melt-quenched amorphous Si₀.₇₁Al₀.₂₉O₁.₈₅₅ by HSE06 hybrid DFT (remark: a learned potential made the glass) => calculated bandgap with tail states 5.94 eV
melt-quenched amorphous Al₀.₄₀₅Si₀.₃₄₅Sr₀.₁₅Ti₀.₁O₁.₆₄₇ by HSE06 hybrid DFT (remark: a learned potential made the glass) => calculated bandgap with tail states 4.90 eV
melt-quenched amorphous SiTaLaOxNy (Si:Ta:La = 43:37:20, O:N = 60:40) by HSE06 hybrid DFT (remark: a learned potential made the glass) => calculated bandgap with tail states 3.44 eV
melt-quenched amorphous Mg₀.₅₉Al₀.₃₅Sc₀.₀₆O₁.₂₀₅ by HSE06 hybrid DFT (remark: a learned potential made the glass) => calculated bandgap with tail states 4.56 eV
melt-quenched amorphous Al₀.₅₆Si₀.₂₆Ta₀.₁₈O₁.₈₁ by HSE06 hybrid DFT (remark: a learned potential made the glass) => calculated bandgap with tail states 4.95 eV
melt-quenched amorphous SiAlYOxNy (Si:Al:Y = 59:29:12, O:N = 80:20) by HSE06 hybrid DFT (remark: a learned potential made the glass) => calculated bandgap with tail states 4.94 eV
melt-quenched amorphous MgSiOxNy (Mg:Si = 50:50, O:N = 84:16) by HSE06 hybrid DFT (remark: a learned potential made the glass) => calculated bandgap with tail states 4.21 eV
melt-quenched amorphous Si₀.₇Mg₀.₃O₁.₇ by HSE06 hybrid DFT (remark: a learned potential made the glass) => calculated bandgap with tail states 5.50 eV
amorphous Al50Si50 oxide by HSE06 hybrid DFT (remark: a learned potential made the glass) => calculated bandgap with tail states 5.66 eV
melt-quenched amorphous Al₀.₇Si₀.₂₂Y₀.₀₈O₁.₆₁ by r2SCAN meta-GGA (remark: a learned potential made the glass) => calculated bandgap with tail states 4.14 eV
amorphous Si90Ti10 oxynitride with 34% N by HSE06 hybrid DFT (remark: a learned potential made the glass) => calculated bandgap with tail states 2.70 eV
amorphous Ta38Si37Y25 oxynitride with 40% N by HSE06 hybrid DFT (remark: a learned potential made the glass) => calculated bandgap with tail states 3.63 eV
melt-quenched amorphous Mg₀.₆₁Si₀.₃₉O₁.₃₉ by HSE06 hybrid DFT (remark: a learned potential made the glass) => calculated bandgap with tail states 5.24 eV
melt-quenched amorphous SiAlYOxNy (Si:Al:Y = 43.5:40.5:16, O:N = 75:25) by HSE06 hybrid DFT (remark: a learned potential made the glass) => calculated bandgap with tail states 4.25 eV
SiTiOx glass (Si:Ti = 90:10) by HSE06 hybrid DFT (remark: a learned potential made the glass) => calculated bandgap with tail states 5.55 eV
amorphous Al40.5Mg36Si23.5 oxide by HSE06 hybrid DFT (remark: a learned potential made the glass) => calculated bandgap with tail states 5.21 eV